Computed values

[optPBE-vdW] Fe4Pt5Ni (P4/mmm), external pressure of 6 GPa: density of states within about 0.2 eV of the Fermi level = 0.903 states/eV per atom, spin polarisation near the Fermi level = -32.40 %, largest spin moment on one atom = 2.850 μB
[DFT (r2SCAN)] Zn9Se8 (Fm-3m) (remark: doubtful: it includes the strain energy of another functional's geometry): formation energy = -0.5 eV/atom
[HSE03] Mg2Pt4B (Cmmm), (001) biaxial strain, ε = -1%: calculated band gap = 0.0 eV
[DFT (r2SCAN)] U2Ni3Al (P63/mmc), under uniaxial strain of +0.8% in the [11-20] direction: density of states within about 0.4 eV of the Fermi level = 1.151 states/eV per atom, spin polarisation near the Fermi level = 14.72 %, largest spin moment on one atom = 1.303 μB
[HSE06+D3(BJ)] TiVSn2S8 (P2/m), (001) biaxial strain, ε = +2%: largest spin moment on one atom = 1.068 μB
[AM05] ordered Cd0.75Hg0.25S0.5Te0.5 (R3m) (remark: doubtful: it includes the strain energy of another functional's geometry): formation energy = -0.4 eV/atom
[hybrid DFT (HSE06)] MgAg2SnSe4 (I-42m), -0.75% biaxial strain in the (110) plane: lattice constant a = 5.942 Å, lattice constant c = 12.40 Å, density = 5.119 g/cm³, mean distance to the nearest neighbour = 2.577 Å, shortest distance from Se to its first shell of neighbours = 2.544 Å, longest distance from Se to its first shell of neighbours = 2.653 Å
[DFT (LDA)] NaZr2Cl6 (P-31m), same cell size and shape as NaTi2Cl6: calculated band gap = 0.0 eV